Calculated properties

B1 In3 P4 (No. 160) by vdW-DF-cx → theoretical bandgap 0.00 eV
FeSi-type RuSi (No. 198), -3% uniaxial strain parallel to [001] by PBEsol (remark: without LO-TO splitting) → highest optical phonon frequency at Γ 456 cm⁻¹
Co2 Fe1 Zn1 (No. 123) by LDA → magnetic moment 1.26 Bohr magnetons per atom
Al3 As3 Ga2 Sb2 (No. 8), ε_biax = +1% in the (001) plane by HSE06 → theoretical bandgap 1.51 eV
BaLuPd2P2 (C2/m) by r2SCAN+SOC → theoretical bandgap 0.00 eV
Hf1 Mo4 Se10 (No. 164), cell parameters taken from HfSn₄Se₁₀ by r2SCAN+rVV10 (remark: doubtful: two programs disagree under rVV10) → average nearest-neighbor distance at the 6-coordinate Mo site 2.619 Å
Al1 V3 Zr2 (No. 166) by r2SCAN+SOC → theoretical bandgap 0.00 eV
Ag4 Te4 Ti1 (No. 121) by PET-OMAD-S+D3(BJ) (machine-learned potential) → Hill-averaged shear modulus GH 9.24 GPa, Hill Young's modulus EH 26.26 GPa, elastic constant C11 67.64 GPa, elastic constant C12 46.91 GPa, elastic constant C13 50.08 GPa, elastic constant C33 69.92 GPa
Ag1 In1 Ni1 Pd1 (No. 47) by PBEsol → lowest optical-branch frequency at the BZ center (negative for an imaginary mode) 99.77 cm⁻¹
Li1 Sn1 Y2 (No. 123) by PBEsol → bulk elastic modulus 53 GPa
Al3 As2 Sb1 (No. 156) by PBEsol+D3 (remark: without LO-TO splitting) → highest optical phonon frequency at Γ 377 cm⁻¹
Al1 Rh2 W1 (No. 123) by r²SCAN → volume per atom 13.9 A^3/atom
CrB-type VB, ε_biax = +2.4% in the (100) plane by PET-OMAD-S (machine-learned potential) → lowest optical-branch frequency at the BZ center (negative for an imaginary mode) 267.3 cm⁻¹
Cd2Hg5Te7 (R3m), on the lattice of Mg2Hg5Te7 by HISS → theoretical bandgap 0.51 eV
Cu2CdSiTe2S2 (Fmm2) by PBEsol → bulk elastic modulus 66 GPa
CoRu3Ni4 (P4/mmm), on the lattice of CoPt3Ni4 by r²SCAN → theoretical bandgap 0.00 eV
Ga4 N3 P1 (No. 6), cell parameters taken from Al₄N₃P by PET-MAD-S 1.6+D3(BJ) (machine-learned potential) → lowest optical-branch frequency at the BZ center (negative for an imaginary mode) 104.7 cm⁻¹
Y3PSe2 (C2/m) by PBEsol → mean density of states in a window of roughly ±0.4 eV centred on EF 0.399 states/eV per atom
Pd2 Sr1 Zr1 (No. 123) by HSE06 → E_form -0.71 eV/atom
Ta1 Ti3 Zn2 (No. 164) by r²SCAN → E_form -0.11 eV/atom
Sc2GaAlN4 (P3m1) by PBEsol → lowest optical-branch frequency at the BZ center (negative for an imaginary mode) 102.2 cm⁻¹, mean high-frequency relative permittivity 6.180, zero-frequency electronic refractive index (directional average) 2.486, optical anisotropy Δn (ne − no) 0.005
Ag2Cu (P63/mmc) by AM05 → mean density of states in a window of roughly ±0.2 eV centred on EF 0.275 states/eV per atom
FePt (Amm2) by MACE-MPA-0 (machine-learned potential) (remark: without LO-TO splitting) → highest optical phonon frequency at Γ 190 cm⁻¹
wolframite InTaO₄, +0.5% uniaxial strain parallel to [010] by r²SCAN → lowest optical-branch frequency at the BZ center (negative for an imaginary mode) 107.9 cm⁻¹, mean high-frequency relative permittivity 4.493, zero-frequency electronic refractive index (directional average) 2.120